DFT results

Q: What does transition-state theory on rev-vdW-DF2//r²SCAN+rVV10 give for tetrakis(dimethylamido)hafnium adsorbed on a full inhibitor layer of ethanethiol (bound by EtSH → C2H5S* + ½ H2; 6.1 per nm²), less one molecule per cell, on bare Cu(111) (1.48 nm² cell) (remark: not checked against measurements; with estimated vibrations)?
A: The log10 k$_{des}$ (k$_{des}$ in s⁻¹) for desorption of the intact molecule at 150 °C is 12.9.

Q: What does transition-state theory on optB88-vdW//r²SCAN+rVV10 give for tetrakis(tert-butoxo)hafnium adsorbed on a full inhibitor layer of trimethoxy(propyl)silane (bound by Si(nPr)(OMe)3 + H* → SiC5H13O2* + CH4O; 2.8 per nm²) on OH-terminated amorphous SiO$_{2}$ (4.1 OH nm⁻²) (A = 1.45 nm² per cell) (remark: not checked against measurements; one patch of a glass that a learned potential made; the slab has a lower form; with estimated vibrations)?
A: The log10 k$_{des}$ (k$_{des}$ in s⁻¹) for desorption of the intact molecule at 150 °C is 7.2, the log10 k$_{des}$ (k$_{des}$ in s⁻¹) for desorption of the intact molecule at 250 °C is 9.8 and the log10 k$_{des}$ (k$_{des}$ in s⁻¹) for desorption of the intact molecule at 350 °C is 11.6.

Q: What does transition-state theory on optB88-vdW//r²SCAN+rVV10 give for dicarbonyl(methylcyclopentadienyl)(nitrosyl)molybdenum adsorbed on a full inhibitor layer of acetic acid (bound by AcOH → C2H3O2* + ½ H2; 7.4 per nm²) on clean (110) surface of tungsten (A = 1.48 nm² per cell) (remark: not checked against measurements; with estimated vibrations)?
A: The log10 k$_{des}$ (k$_{des}$ in s⁻¹) for desorption of the intact molecule at 150 °C is 11.5 and the log10 k$_{des}$ (k$_{des}$ in s⁻¹) for desorption of the intact molecule at 250 °C is 12.7.

Q: What does transition-state theory on rev-vdW-DF2//r²SCAN+rVV10 give for HfCl4 adsorbed on a full inhibitor layer of trichloro(propyl)silane (bound by Si(nPr)Cl3 + H* → SiC3H7Cl2* + HCl; 2.6 per nm²) on amorphous Si$_{3}$N$_{4}$ film surface with NH$_{2}$ and NH site densities of 4.3 and 4.3 nm⁻², respectively (A = 1.16 nm² per cell) (remark: not checked against measurements; one patch of a glass that a learned potential made; the slab has a lower form; with estimated vibrations)?
A: The log10 k$_{des}$ (k$_{des}$ in s⁻¹) for desorption of the intact molecule at 150 °C is 12.3.

Q: What does transition-state theory on rev-vdW-DF2//r²SCAN+rVV10 give for tricarbonyl(trimethylenemethane)ruthenium adsorbed on a full inhibitor layer of pivalic acid (bound by tBuCOOH → C5H9O2* + ½ H2; 3.8 per nm²) on bare Ru(0001) (1.57 nm² cell) (remark: not checked against measurements; with estimated vibrations)?
A: The log10 k$_{des}$ (k$_{des}$ in s⁻¹) for desorption of the intact molecule at 150 °C is 12.9.

Task: estimate the transition-state theory on rev-vdW-DF2//r²SCAN+rVV10 result for MoO2Cl2 adsorbed on a full inhibitor layer of (dimethylamino)trimethylsilane (bound by SiMe3(NMe2) + H* → SiC3H9* + C2H7N; 3.4 per nm²), less one molecule per cell, on amorphous TiO2 with 4.1 OH per nm² (1.46 nm² cell) (remark: not checked against measurements; one patch of a glass that a learned potential made; with estimated vibrations).
Answer: log10 k$_{des}$ (k$_{des}$ in s⁻¹) for desorption of the intact molecule at 250 °C 12.4

Task: estimate the transition-state theory on HSE06-D3(BJ)//r²SCAN+rVV10 result for SiH3Cl adsorbed on Si(110), with one H on each top Si atom (1.25 nm² cell) (remark: not checked against measurements).
Answer: log10 k$_{des}$ (k$_{des}$ in s⁻¹) for desorption of the intact molecule at 150 °C 12.5 and log10 k$_{des}$ (k$_{des}$ in s⁻¹) for desorption of the intact molecule at 250 °C 13.0

Q: What does transition-state theory on r²SCAN+rVV10 give for bis(ethylcyclopentadienyl)ruthenium adsorbed on a full inhibitor layer of acetic acid (bound by AcOH + OH* → C2H3O2* + H2O; 5.7 per nm²) on wz-CoO(0001) with 5.7 bridging OH nm⁻², as a model of the native oxide on cobalt (A = 1.40 nm² per cell) (remark: not checked against measurements; with estimated vibrations)?
A: The log10 k$_{des}$ (k$_{des}$ in s⁻¹) for desorption of the intact molecule at 150 °C is 11.9.

Q: What does transition-state theory on HSE06-D3(BJ)//r²SCAN+rVV10 give for H2 adsorbed on a full inhibitor layer of hexamethyldisilazane (bound by SiMe3(NHSiMe3) + H* → SiC3H9* + SiC3H11N; 2.7 per nm²) on OH-terminated amorphous Al$_{2}$O$_{3}$ (7.2 OH nm⁻²) (A = 1.11 nm² per cell) (remark: r2SCAN+rVV10 missed its lab check on layers' densities and losses; one patch of a glass that a learned potential made; the slab has a lower form)?
A: The log10 k$_{des}$ (k$_{des}$ in s⁻¹) for desorption of the intact molecule at 450 °C is 13.1.

Task: estimate the transition-state theory on optB88-vdW//r²SCAN+rVV10 result for HfCl4 adsorbed on a full inhibitor layer of bis(dimethylamino)dimethylsilane (bound by SiMe2(NMe2)2 + H* → SiC4H12N* + C2H7N; 1.9 per nm²) on disordered RuO$_{2}$ on Ru(0001) with an OH density of 3.8 nm⁻² (ruthenium native-oxide model) (A = 1.57 nm² per cell) (remark: not checked against measurements; its electronic state is in doubt; one patch of a glass that a learned potential made; with estimated vibrations).
Answer: log10 k$_{des}$ (k$_{des}$ in s⁻¹) for desorption of the intact molecule at 150 °C 11.7

Q: What does transition-state theory on rev-vdW-DF2//r²SCAN+rVV10 give for HfCl4 adsorbed on a full inhibitor layer of bis(dimethylamino)dimethylsilane (bound by SiMe2(NMe2)2 → SiC6H17N2* + ½ H2; 2.0 per nm²) on clean (110) surface of molybdenum (A = 1.54 nm² per cell) (remark: not checked against measurements; it binds more strongly between the inhibitors; rates may be too high at low temperature; with estimated vibrations)?
A: The log10 k$_{des}$ (k$_{des}$ in s⁻¹) for desorption of the intact molecule at 150 °C is 12.5.

Q: What does transition-state theory on optB88-vdW//r²SCAN+rVV10 give for tricarbonyl(trimethylenemethane)ruthenium adsorbed on a full inhibitor layer of ethanol (bound by EtOH → C2H5O* + ½ H2; 4.2 per nm²) on clean (111) surface of platinum (A = 1.67 nm² per cell) (remark: not checked against measurements; the reference layer relaxed to a lower form; with estimated vibrations)?
A: The log10 k$_{des}$ (k$_{des}$ in s⁻¹) for desorption of the intact molecule at 150 °C is 11.9 and the log10 k$_{des}$ (k$_{des}$ in s⁻¹) for desorption of the intact molecule at 250 °C is 13.0.